HfSe5 (#63), (010) face
functional: r2SCAN+rVV10
specific surface energy: 0.14 J/m²

NiRh4Si2 (#166), (11-20) face
functional: r2SCAN meta-GGA
specific surface energy: 2.04 J/m²

Ti2PdCu2 (P4/nmm), (112) surface
functional: r2SCAN meta-GGA
specific surface energy: 2.00 J/m²

elpasolite Rb2NaScF6, (110) face
functional: r2SCAN meta-GGA
specific surface energy: 0.47 J/m²